crystal & system & theory & remark & log10 of the uptake rate on Cu(111) over that on HfO2 (150 °C) & log10 of the uptake rate on Cu(111) over that on HfO2 (250 °C) & log10 of the uptake rate on Cu(111) over that on HfO2 (350 °C) \\
\hline
pristine Cu(111) compared to a-HfO2 with a surface OH density of 6.7 per nm² & initial uptake of (cyclopentadienyl)tris(dimethylamido)hafnium after the inhibitor bis(dimethylamino)dimethylsilane (100 Pa; a layer with a one-molecule gap in each cell wherever it stays), precursor at 10 Pa & transition-state theory on r2SCAN+rVV10 (no better than guessing on published processes) & this method missed its lab check on sticking probabilities; first steps on ideal surfaces, not a film's selectivity; one patch of a glass that a learned potential made; this approach missed its lab check on selectivity; uptake on Cu(111) may be too high; uptake on HfO2 is rough & 0.8 & 2.6 & 3.3 \\